First-principles data

| Compound | Symmetry | Case | Functional | Remark | Net magnetic moment [μB per atom] |
|---|---|---|---|---|---|
| GaZnFe₆ | P2/m | - | WC | - | 1.7 |
| Ni₂CoRu | F4̄3m | - | optB88-vdW | - | 0.9 |
| ZnTiH6 | Imma | - | DFT-PBEsol | - | 0.1 |
| Cu₁₅Fe₈Zr₆ | Fm3̄m | - | DFT-PBE | - | 0.6 |
| PdFe₂Ru | P4/mmm | - | DFT-PBEsol | doubtful | 0.0 |
| FeKCl₃ | Pnma | (010)-plane biaxial strain: -1.5% | DFT-PBEsol | - | 0.8 |
| potassium tetrachloroferrate(III) | P2₁/c | antiferromagnetic order between adjacent (010) planes | DFT (r2SCAN) | - | 0.0 |
| Fe₂ZrHfSi₂ | P6̄2m | fixed HfZrRe₂Si₂ cell | DFT-PBE | - | 0.3 |